Relaxed structures from a DFT study of Zn on Si's site next to Zn on Si's site in Si (Fd-3m)

They can include metastable forms and reference structures, such as a clean host or a free molecule. Learned potentials proposed many of the starting structures, and made any amorphous part.

A periodic cell (Si254Zn2), relaxed in r2SCAN:
256
Lattice="-10.8885 10.8885 10.8885 10.8885 -10.8885 10.8885 10.8885 10.8885 -10.8885" pbc="T T T"
Si 8.173 10.882 -8.169
Si 10.856 8.142 -8.12
Si 9.498 6.797 -6.774
Si 6.806 9.528 -6.805
Si 12.216 9.506 -6.774
Si 10.882 5.437 -5.432
Si 16.334 5.415 -5.408
Si 8.146 8.166 -5.424
Si 13.605 8.155 -5.424
Si 10.87 10.888 -5.418
Si 9.524 4.079 -4.075
Si 14.969 4.061 -4.06
Si 6.792 6.806 -4.072
Si 12.243 6.797 -4.07
Si 9.513 9.523 -4.067
Si 6.803 12.249 -4.083
Si 4.082 14.979 -4.082
Si 5.452 2.76 -2.761
Si 10.891 2.72 -2.718
Si 16.335 2.707 -2.707
Si 8.165 5.448 -2.719
Si 13.61 5.439 -2.712
Si 5.434 8.168 -2.715
Si 10.885 8.166 -2.713
Si 8.155 10.891 -2.711
Si 5.439 13.615 -2.72
Si 2.737 16.363 -2.702
Si 9.53 1.363 -1.364
Si 14.97 1.351 -1.351
Si 1.365 4.081 -1.362
Si 6.808 4.088 -1.365
Si 12.249 4.08 -1.355
Si 4.078 6.803 -1.357
Si 9.525 6.805 -1.356
Si 6.798 9.525 -1.354
Si 4.078 12.251 -1.361
Si 6.804 14.97 -1.362
Si 1.367 14.997 -1.345
Zn 2.565 18.931 -0.065
Si 0.006 0 -0.002
Si 10.883 -0.002 0.001
Si 2.734 2.715 -0.009
Si 8.167 2.725 -0.002
Si 13.608 2.717 0.004
Si 0.004 5.443 -0.002
Si 5.443 5.442 0
Si 10.888 5.444 0.002
Si 16.331 5.443 0.003
Si 2.72 8.167 0
Si 8.163 8.165 0.003
Si 0.001 10.892 -0.003
Si 5.44 10.891 0.001
Si 2.722 13.616 0.002
Si 0.018 16.348 0.047
Si 6.787 1.345 1.314
Si 1.364 1.353 1.35
Si 9.518 -1.361 1.36
Si 14.971 -1.36 1.361
Zn 4.24 -1.237 1.428
Si 12.244 1.359 1.363
Si 17.697 1.356 1.362
Si 4.083 4.077 1.359
Si 9.527 4.083 1.358
Si 14.97 4.08 1.361
Si 1.365 6.803 1.36
Si 6.804 6.801 1.363
Si 12.249 6.804 1.361
Si -1.358 9.529 1.357
Si 4.084 9.526 1.361
Si 9.525 9.526 1.362
Si 1.361 12.252 1.361
Si 6.801 12.25 1.362
Si -1.362 14.969 1.363
Si 4.071 14.979 1.37
Si -1.345 20.403 1.364
Si 1.367 17.676 1.466
Si 10.884 -2.718 2.721
Si 16.335 -2.717 2.716
Si 8.133 -0.01 2.706
Si 13.607 0.001 2.723
Si 0.001 2.723 2.723
Si 5.438 2.696 2.705
Si 10.878 2.717 2.723
Si 16.332 2.719 2.721
Si -2.722 5.445 2.721
Si 2.727 5.442 2.721
Si 8.163 5.436 2.723
Si 13.606 5.44 2.721
Si 0.007 8.168 2.715
Si 5.445 8.164 2.723
Si 10.885 8.163 2.722
Si 2.726 10.89 2.717
Si 8.163 10.887 2.721
Si -0.003 13.606 2.726
Si 5.44 13.613 2.723
Si -2.725 16.33 2.725
Si 2.647 -0.03 2.753
Si 2.702 16.288 2.781
Si 9.523 -4.079 4.083
Si 14.97 -4.071 4.073
Si 6.777 -1.386 4.068
Si 12.245 -1.358 4.084
Si 4.067 1.33 4.062
Si -1.357 1.355 4.081
Si 9.506 1.35 4.072
Si 14.97 1.363 4.086
Si 1.366 4.078 4.081
Si 6.797 4.065 4.074
Si 12.242 4.081 4.083
Si 17.694 4.08 4.079
Si -1.351 6.803 4.072
Si 4.087 6.802 4.086
Si 9.525 6.799 4.084
Si 14.969 6.803 4.077
Si 1.371 9.526 4.075
Si 6.806 9.525 4.085
Si 12.247 9.526 4.077
Si -1.361 12.245 4.08
Si 4.083 12.248 4.086
Si 9.524 12.25 4.077
Si 1.353 14.934 4.122
Si 6.802 14.972 4.085
Si 4.07 17.644 4.129
Si 10.888 -5.441 5.443
Si 16.332 -5.427 5.429
Si 8.161 -2.722 5.446
Si 13.608 -2.719 5.442
Si 5.438 -0.01 5.44
Si 10.879 0.005 5.441
Si 16.33 0.001 5.444
Si -2.723 2.722 5.445
Si 2.723 2.714 5.442
Si 8.165 2.72 5.443
Si 13.605 2.727 5.447
Si 0.002 5.444 5.444
Si 5.451 5.438 5.442
Si -2.708 8.17 5.427
Si 2.725 8.165 5.444
Si 8.169 8.163 5.445
Si 0.013 10.887 5.432
Si 5.445 10.885 5.445
Si -2.719 13.614 5.436
Si 10.892 5.448 5.45
Si 2.722 13.585 5.47
Si 9.526 -6.803 6.803
Si 14.971 -6.78 6.779
Si 6.805 -4.085 6.811
Si 12.248 -4.08 6.804
Si 4.081 -1.364 6.81
Si 9.524 -1.358 6.804
Si 14.968 -1.36 6.806
Si 1.362 1.359 6.808
Si 6.802 1.357 6.799
Si 12.242 1.367 6.807
Si -1.36 4.083 6.804
Si 4.088 4.078 6.802
Si 9.529 4.085 6.806
Si -4.065 6.805 6.778
Si 1.363 6.804 6.806
Si 6.814 6.8 6.808
Si 12.255 6.815 6.809
Si -1.342 9.527 6.785
Si 4.085 9.524 6.807
Si 9.533 9.527 6.803
Si 1.361 12.232 6.821
Si 6.805 12.246 6.806
Si -4.077 12.257 6.793
Si -5.412 8.188 8.134
Si -2.693 10.897 8.135
Si 8.169 -5.445 8.172
Si 13.61 -5.443 8.163
Si 5.446 -2.721 8.172
Si 10.887 -2.72 8.165
Si 2.724 0.001 8.172
Si 8.168 0.006 8.165
Si 13.606 0.003 8.163
Si -0.001 2.725 8.171
Si 5.451 2.724 8.166
Si 10.897 2.74 8.175
Si 2.724 5.442 8.164
Si -2.727 5.45 8.168
Si 8.187 5.455 8.177
Si -0.002 8.166 8.165
Si 5.449 8.163 8.165
Si 10.916 8.191 8.182
Si 2.723 10.876 8.177
Si 8.17 10.884 8.166
Si 9.525 -9.526 9.524
Si 6.804 -6.806 9.529
Si 4.083 -4.083 9.529
Si 9.53 -4.082 9.528
Si 1.361 -1.36 9.529
Si 6.809 -1.358 9.528
Si 12.248 -1.359 9.526
Si -1.362 1.36 9.528
Si 4.087 1.365 9.528
Si 9.531 1.369 9.526
Si 1.361 4.086 9.528
Si 6.816 4.088 9.526
Si -6.731 6.835 9.496
Si -1.368 6.812 9.53
Si 4.086 6.804 9.526
Si 9.56 6.815 9.544
Si 1.358 9.522 9.533
Si 6.81 9.523 9.528
Si -4.052 9.551 9.481
Si -6.786 12.294 9.468
Si -5.45 10.905 10.784
Si 8.165 -8.167 10.891
Si 2.721 -2.723 10.891
Si 8.169 -2.721 10.888
Si -0.002 -0.001 10.892
Si 5.445 0.001 10.888
Si -2.724 2.722 10.893
Si 2.723 2.725 10.888
Si 8.166 2.722 10.891
Si -0.003 5.449 10.887
Si 5.449 5.446 10.886
Si -5.448 5.452 10.899
Si -2.739 8.179 10.885
Si 2.722 8.165 10.888
Si 8.175 8.166 10.889
Si 5.447 10.883 10.891
Si 9.529 -6.806 12.245
Si 6.806 -4.083 12.246
Si 4.084 -1.361 12.246
Si 1.362 1.362 12.246
Si 6.805 1.361 12.247
Si -1.361 4.083 12.246
Si 4.085 4.088 12.245
Si 1.358 6.811 12.247
Si 6.81 6.807 12.248
Si -4.09 6.805 12.251
Si 5.444 -2.724 13.608
Si 2.721 0 13.608
Si 8.168 0 13.605
Si 0.001 2.722 13.609
Si 5.444 2.724 13.605
Si -2.72 5.442 13.614
Si 2.723 5.454 13.601
Si -5.484 8.085 13.656
Si 6.809 -1.361 14.962
Si 4.083 1.366 14.962
Si 1.358 4.098 14.956
Si 6.802 4.085 14.968
Si 5.443 -5.442 16.329
Si 2.724 -2.719 16.328
Si 0 0.001 16.327
Si 5.451 0.008 16.319
Si -2.721 2.719 16.334
Si 2.724 2.744 16.309
Si 4.088 -1.35 17.673
Si 1.359 1.39 17.657
Si 2.734 0.049 19.008
Si 0.003 2.721 19.053
Si 1.4 -1.28 20.371

A periodic cell (Si254Zn2, charge -2), relaxed in HSE06:
256
Lattice="-10.8781 10.8781 10.8781 10.8781 -10.8781 10.8781 10.8781 10.8781 -10.8781" pbc="T T T"
Si 9.519 9.521 -9.521
Si 10.887 8.169 -8.159
Si 9.529 6.812 -6.8
Si 8.147 8.161 -5.452
Si 5.441 5.439 -5.437
Si 10.881 5.44 -5.44
Si 8.157 13.596 -5.442
Si 5.436 16.292 -5.416
Si 9.52 4.079 -4.079
Si 6.795 6.8 -4.08
Si 12.235 6.797 -4.079
Si 9.498 9.517 -4.098
Si 6.785 12.236 -4.09
Si 4.08 14.939 -4.06
Si 5.441 2.721 -2.719
Si 10.881 2.718 -2.718
Si 16.323 2.728 -2.718
Si 2.721 5.441 -2.717
Si 8.156 5.439 -2.719
Si 13.602 5.438 -2.72
Si 5.438 8.16 -2.717
Si 10.854 8.162 -2.745
Si 2.717 10.875 -2.718
Si 8.14 10.879 -2.739
Si 5.437 13.585 -2.708
Si 2.718 16.298 -2.701
Si 14.96 1.365 -1.361
Si 6.795 4.078 -1.358
Si 12.235 4.079 -1.362
Si 4.076 6.801 -1.357
Si 9.517 6.796 -1.362
Si 6.8 9.517 -1.359
Si 12.198 9.506 -1.384
Si 4.078 12.228 -1.351
Si 9.493 12.235 -1.383
Si 6.797 14.956 -1.357
Si 9.529 1.358 -1.347
Si 14.906 6.821 -1.337
Si 1.361 14.946 -1.347
Si 10.887 0 0.01
Si 16.315 0.002 0.002
Si 2.716 2.721 -0.005
Si 8.147 2.707 0.002
Si 13.601 2.726 0.001
Si 5.438 5.441 0.001
Si 10.855 5.414 0.003
Si 2.717 8.16 0.002
Si 8.165 8.161 0.003
Si 13.502 8.163 0.004
Si 5.442 10.875 0.006
Si 10.853 10.891 -0.039
Si 2.719 13.589 0.01
Si 0.012 16.328 0.002
Si 12.198 6.774 1.348
Si 4.079 -1.359 1.36
Si 9.519 -1.362 1.363
Si 14.957 -1.36 1.36
Si 6.789 1.35 1.36
Si 1.361 1.359 1.358
Si 12.243 1.364 1.363
Si 17.678 1.365 1.357
Si -1.358 4.077 1.362
Si 4.076 4.078 1.358
Si 9.499 4.061 1.359
Si 14.954 4.091 1.363
Si 1.354 6.798 1.357
Si 6.8 6.799 1.359
Si 4.079 9.519 1.36
Si 9.533 9.517 1.359
Si 1.355 12.233 1.363
Si 6.804 12.237 1.363
Si -1.342 14.977 1.359
Si 4.081 14.956 1.363
Si 1.369 17.686 1.36
Si 5.437 -2.718 2.722
Si 10.877 -2.725 2.723
Si 2.719 0 2.72
Si 8.157 -0.003 2.722
Si 13.597 0 2.719
Si 19.035 0.002 2.717
Si 0.002 2.717 2.717
Si 5.429 2.711 2.719
Si 10.878 2.721 2.721
Si 16.316 2.726 2.716
Si 2.717 5.44 2.717
Si 8.14 5.42 2.721
Si 13.596 5.455 2.721
Si 10.853 8.119 2.732
Si -0.007 8.159 2.716
Si 5.442 8.164 2.717
Si 2.719 10.878 2.72
Si 8.17 10.875 2.717
Si -0.002 13.597 2.721
Si 5.444 13.599 2.723
Si -2.701 16.336 2.721
Si 2.722 16.318 2.722
Si 4.082 -4.08 4.085
Si 9.519 -4.088 4.086
Si 1.365 -1.357 4.083
Si 6.8 -1.363 4.085
Si 12.239 -1.362 4.078
Si 17.668 -1.359 4.069
Si -1.358 1.359 4.079
Si 4.076 1.354 4.083
Si 9.52 1.359 4.078
Si 14.954 1.364 4.074
Si -4.078 4.079 4.082
Si 1.361 4.077 4.079
Si 6.785 4.068 4.078
Si 12.24 4.087 4.077
Si -1.36 6.797 4.082
Si 4.078 6.808 4.07
Si 9.493 6.776 4.076
Si 14.969 6.774 4.119
Si 12.242 9.423 4.075
Si -4.055 9.506 4.119
Si 1.355 9.521 4.074
Si 6.804 9.522 4.079
Si -1.367 12.235 4.077
Si 4.081 12.237 4.078
Si -4.057 14.983 4.076
Si 1.36 14.955 4.078
Si 5.445 -5.438 5.448
Si 2.722 -2.719 5.445
Si 8.157 -2.726 5.448
Si 13.594 -2.725 5.44
Si 0 0.001 5.441
Si 5.438 -0.003 5.445
Si 10.88 -0.003 5.437
Si 16.307 0 5.43
Si 2.718 2.719 5.441
Si 8.157 2.717 5.438
Si 13.596 2.721 5.439
Si 0.001 5.44 5.436
Si 10.875 5.438 5.442
Si 5.437 5.45 5.426
Si 2.719 8.169 5.43
Si 8.158 8.156 5.441
Si 10.9 10.827 5.417
Si -0.002 10.879 5.439
Si 5.444 10.881 5.44
Si -2.719 13.601 5.442
Si 2.722 13.596 5.437
Si 13.585 8.119 5.464
Si -2.695 8.162 5.462
Si -5.4 10.891 5.464
Si 14.952 -6.798 6.8
Si 6.785 -4.066 6.822
Si 12.231 -4.088 6.798
Si 4.076 -1.357 6.811
Si 9.52 -1.358 6.797
Si 14.954 -1.362 6.798
Si 1.362 1.357 6.806
Si 6.8 1.362 6.799
Si 12.239 1.359 6.797
Si -1.36 4.079 6.797
Si 4.08 4.099 6.781
Si 9.518 4.077 6.799
Si -4.077 6.796 6.8
Si 1.361 6.812 6.788
Si 6.797 6.802 6.798
Si 12.24 6.776 6.824
Si -1.342 9.517 6.818
Si 4.081 9.521 6.798
Si 9.517 9.524 6.8
Si -4.057 12.235 6.824
Si 1.36 12.237 6.797
Si 6.807 12.244 6.798
Si 4.077 14.955 6.797
Si 5.436 2.743 8.134
Si 2.718 5.458 8.14
Si 8.156 -5.437 8.161
Si 5.424 -2.705 8.195
Si 10.869 -2.726 8.16
Si 2.718 0.001 8.174
Si 8.159 -0.005 8.158
Si -0.003 2.722 8.158
Si 10.879 2.717 8.16
Si -2.72 5.439 8.161
Si 8.158 5.441 8.159
Si -5.442 8.161 8.152
Si 0.012 8.161 8.17
Si 5.437 8.159 8.161
Si 10.876 8.156 8.159
Si -2.701 10.879 8.177
Si 2.722 10.88 8.16
Si 8.156 10.876 8.161
Si 9.519 -9.512 9.51
Si 6.785 -6.776 9.532
Si 12.231 -6.8 9.51
Si 9.495 -4.066 9.532
Si 12.232 -1.363 9.517
Si 6.776 -1.309 9.541
Si 4.091 1.399 9.494
Si 9.518 1.362 9.517
Si 1.362 4.104 9.495
Si 6.801 4.08 9.516
Si -6.798 6.799 9.517
Si -1.359 6.8 9.522
Si 4.08 6.797 9.519
Si 9.519 6.802 9.52
Si -4.08 9.517 9.517
Si 1.369 9.519 9.527
Si 6.796 9.521 9.521
Si -6.803 12.237 9.513
Si 2.707 2.744 10.839
Si 10.877 -10.875 10.873
Si 8.157 -8.15 10.872
Si 5.424 -5.403 10.893
Si 10.869 -5.438 10.872
Si 8.122 -2.705 10.893
Si 10.872 -0.003 10.879
Si 5.434 0.095 10.882
Si -2.72 2.721 10.876
Si 8.183 2.743 10.881
Si -5.441 5.441 10.879
Si -0.002 5.439 10.876
Si 5.436 5.432 10.881
Si -8.156 8.164 10.874
Si -2.722 8.16 10.879
Si 2.722 8.155 10.884
Si 8.156 8.159 10.88
Si -5.445 10.875 10.874
Zn 4.243 -1.524 12.074
Si 1.364 1.356 12.143
Si 9.506 -1.357 12.241
Si 6.823 1.399 12.226
Si -1.361 4.08 12.243
Si 4.08 4.064 12.237
Si -4.082 6.801 12.241
Si 1.36 6.793 12.241
Si 6.798 6.797 12.237
Si 6.776 -4.057 12.289
Si 0.022 2.697 13.547
Si 8.159 -5.44 13.593
Si 8.143 0.001 13.599
Si 5.478 2.744 13.61
Si -2.722 5.441 13.596
Si 2.722 5.427 13.595
Si 5.433 8.155 13.595
Si 5.434 -2.715 13.693
Zn 2.555 0.164 13.762
Si -1.324 1.345 14.943
Si 1.374 4.043 14.943
Si 4.174 1.356 14.954
Si -4.071 4.078 14.964
Si 4.075 6.793 14.957
Si -2.697 2.706 16.304
Si 2.77 2.697 16.295
Si 0.013 5.416 16.304
Si 1.374 1.345 17.641
Si 4.08 -1.361 17.662
Si -1.358 4.077 17.675
Si 2.722 -0.003 19.025
Si 0.013 2.706 19.014
Si 1.36 -1.356 20.391

A periodic cell (Si254Zn2, charge -2), relaxed in DD-r2SCAN (8.5% exact exchange):
256
Lattice="-10.8755 10.8755 10.8755 10.8755 -10.8755 10.8755 10.8755 10.8755 -10.8755" pbc="T T T"
Si 9.516 9.519 -9.518
Si 10.883 8.166 -8.156
Si 9.525 6.809 -6.798
Si 5.439 5.437 -5.436
Si 10.877 5.439 -5.438
Si 8.145 8.159 -5.449
Si 8.154 13.593 -5.44
Si 5.433 16.291 -5.416
Si 9.517 4.078 -4.078
Si 14.951 4.078 -4.078
Si 6.793 6.798 -4.079
Si 12.232 6.796 -4.077
Si 9.497 9.515 -4.095
Si 6.784 12.233 -4.088
Si 4.078 14.937 -4.06
Si 5.439 2.721 -2.719
Si 10.877 2.718 -2.717
Si 16.318 2.728 -2.717
Si 2.72 5.438 -2.718
Si 8.154 5.438 -2.718
Si 13.598 5.44 -2.717
Si 5.436 8.158 -2.716
Si 10.853 8.16 -2.741
Si 2.716 10.873 -2.717
Si 8.139 10.877 -2.736
Si 5.435 13.583 -2.708
Si 2.716 16.296 -2.702
Si 14.956 1.365 -1.36
Si 6.794 4.077 -1.358
Si 12.232 4.079 -1.36
Si 4.075 6.799 -1.358
Si 9.514 6.795 -1.362
Si 6.798 9.515 -1.358
Si 12.198 9.504 -1.38
Si 4.077 12.226 -1.351
Si 9.492 12.232 -1.38
Si 6.795 14.953 -1.356
Si 9.525 1.358 -1.347
Si 14.903 6.823 -1.333
Si 1.36 14.944 -1.347
Si 10.883 0 0.01
Si 16.311 0.002 0.001
Si 2.715 2.72 -0.005
Si 8.145 2.707 0.003
Si 13.597 2.725 0.001
Si 5.437 5.44 0.002
Si 10.853 5.415 0.004
Si 2.716 8.158 0.001
Si 8.163 8.16 0.003
Si 13.507 8.169 0.013
Si 5.44 10.873 0.006
Si 10.853 10.888 -0.035
Si 2.718 13.586 0.01
Si 0.011 16.324 0.003
Si 12.198 6.776 1.348
Si 4.077 -1.359 1.36
Si 9.516 -1.362 1.363
Si 14.953 -1.359 1.36
Si 1.359 1.359 1.358
Si 6.788 1.35 1.36
Si 12.239 1.363 1.363
Si 17.673 1.365 1.357
Si -1.36 4.078 1.362
Si 4.075 4.077 1.358
Si 9.497 4.062 1.359
Si 14.95 4.091 1.363
Si 1.353 6.796 1.357
Si 6.798 6.798 1.359
Si 4.077 9.516 1.36
Si 9.531 9.515 1.359
Si 1.355 12.23 1.363
Si 6.802 12.235 1.363
Si -1.344 14.972 1.359
Si 4.079 14.953 1.363
Si 1.368 17.681 1.36
Si 5.436 -2.718 2.721
Si 10.873 -2.724 2.723
Si 2.718 0 2.719
Si 8.155 -0.003 2.722
Si 13.593 0 2.719
Si 19.03 0.002 2.717
Si 0 2.718 2.717
Si 5.427 2.711 2.719
Si 10.875 2.721 2.721
Si 16.312 2.725 2.716
Si 2.716 5.439 2.717
Si 8.139 5.42 2.721
Si 13.593 5.454 2.72
Si 10.853 8.121 2.732
Si -0.007 8.157 2.716
Si 5.44 8.162 2.717
Si 2.718 10.876 2.719
Si 8.167 10.873 2.716
Si -0.003 13.594 2.721
Si 5.442 13.596 2.722
Si -2.702 16.33 2.721
Si 2.721 16.314 2.722
Si 4.08 -4.079 4.084
Si 9.516 -4.087 4.085
Si 1.363 -1.357 4.083
Si 6.797 -1.362 4.084
Si 12.235 -1.361 4.078
Si 17.663 -1.359 4.07
Si -1.359 1.358 4.079
Si 4.075 1.354 4.083
Si 9.517 1.359 4.078
Si 14.95 1.363 4.074
Si -4.078 4.079 4.081
Si 1.36 4.076 4.079
Si 6.784 4.068 4.077
Si 12.237 4.086 4.076
Si -1.361 6.796 4.081
Si 4.077 6.806 4.07
Si 9.492 6.776 4.076
Si 14.966 6.776 4.115
Si 12.246 9.43 4.067
Si -4.058 9.504 4.115
Si 1.355 9.519 4.074
Si 6.802 9.519 4.078
Si -1.368 12.232 4.076
Si 4.079 12.234 4.078
Si -4.058 14.977 4.076
Si 1.359 14.952 4.078
Si 5.443 -5.436 5.447
Si 2.721 -2.718 5.444
Si 8.154 -2.725 5.447
Si 13.59 -2.724 5.439
Si -0.001 0.001 5.44
Si 5.436 -0.003 5.444
Si 10.876 -0.003 5.437
Si 16.303 0 5.43
Si 2.716 2.718 5.44
Si 8.154 2.716 5.437
Si 13.592 2.721 5.438
Si 0 5.439 5.436
Si 5.435 5.448 5.427
Si 10.872 5.437 5.441
Si 2.718 8.166 5.43
Si 8.156 8.154 5.44
Si 10.9 10.826 5.413
Si -0.003 10.877 5.438
Si 5.442 10.879 5.439
Si -2.719 13.597 5.441
Si 2.721 13.593 5.437
Si 13.581 8.121 5.459
Si -2.697 8.16 5.459
Si -5.403 10.888 5.46
Si 14.948 -6.798 6.796
Si 6.783 -4.065 6.82
Si 12.228 -4.087 6.796
Si 4.074 -1.356 6.81
Si 9.515 -1.357 6.797
Si 14.95 -1.362 6.797
Si 1.361 1.357 6.805
Si 6.798 1.362 6.798
Si 12.235 1.359 6.796
Si -1.36 4.078 6.796
Si 4.078 4.096 6.781
Si 9.515 4.077 6.798
Si -4.077 6.795 6.799
Si 1.36 6.809 6.788
Si 6.795 6.8 6.797
Si 12.237 6.776 6.82
Si -1.344 9.515 6.816
Si 4.08 9.519 6.797
Si 9.516 9.521 6.796
Si -4.058 12.232 6.82
Si 1.359 12.234 6.796
Si 6.805 12.241 6.796
Si 5.433 2.74 8.134
Si 2.716 5.455 8.14
Si 8.154 -5.436 8.159
Si 5.422 -2.704 8.193
Si 10.866 -2.725 8.159
Si 2.717 0.001 8.173
Si 8.154 -0.005 8.159
Si -0.004 2.722 8.156
Si 10.876 2.716 8.159
Si -2.72 5.438 8.159
Si 8.155 5.44 8.157
Si -5.442 8.16 8.15
Si 0.011 8.159 8.167
Si 5.435 8.157 8.159
Si 10.873 8.154 8.157
Si -2.702 10.877 8.174
Si 2.721 10.878 8.158
Si 8.155 10.873 8.158
Si 9.516 -9.51 9.508
Si 6.783 -6.775 9.53
Si 12.228 -6.799 9.508
Si 9.493 -4.065 9.53
Si 12.229 -1.362 9.516
Si 6.771 -1.31 9.542
Si 4.09 1.395 9.495
Si 9.515 1.362 9.515
Si 1.362 4.101 9.496
Si 6.799 4.079 9.514
Si -6.797 6.798 9.515
Si -1.359 6.798 9.519
Si 4.078 6.795 9.517
Si 9.516 6.8 9.518
Si -4.08 9.515 9.515
Si 1.368 9.516 9.525
Si 6.795 9.519 9.518
Si -6.801 12.235 9.511
Si 2.705 2.74 10.84
Si 10.874 -10.872 10.871
Si 8.154 -8.148 10.87
Si 5.423 -5.402 10.89
Si 10.866 -5.436 10.87
Si 8.12 -2.705 10.89
Si 10.868 -0.003 10.877
Si 5.424 0.086 10.889
Si -2.72 2.721 10.874
Si 8.178 2.74 10.88
Si -5.44 5.44 10.876
Si -0.003 5.437 10.874
Si 5.434 5.43 10.879
Si -8.155 8.162 10.872
Si -2.722 8.158 10.876
Si 2.72 8.153 10.881
Si 8.154 8.157 10.877
Si -5.444 10.873 10.872
Zn 4.233 -1.516 12.079
Si 1.37 1.348 12.149
Si 9.503 -1.356 12.238
Si 6.817 1.395 12.223
Si -1.359 4.077 12.241
Si 4.078 4.062 12.235
Si -4.081 6.799 12.238
Si 1.359 6.791 12.239
Si 6.796 6.796 12.234
Si 6.771 -4.053 12.285
Si 0.024 2.694 13.545
Si 8.154 -5.436 13.59
Si 8.14 0.001 13.596
Si 5.473 2.74 13.608
Si -2.721 5.439 13.593
Si 2.721 5.426 13.592
Si 5.432 8.153 13.592
Si 5.425 -2.707 13.681
Zn 2.561 0.157 13.752
Si -1.325 1.345 14.94
Si 4.163 1.347 14.943
Si 1.373 4.043 14.94
Si -4.071 4.077 14.96
Si 4.074 6.791 14.954
Si -2.697 2.706 16.301
Si 2.768 2.694 16.289
Si 0.012 5.415 16.301
Si 1.373 1.345 17.638
Si 4.078 -1.36 17.657
Si -1.358 4.076 17.671
Si 2.721 -0.003 19.021
Si 0.012 2.706 19.01
Si 1.359 -1.356 20.386
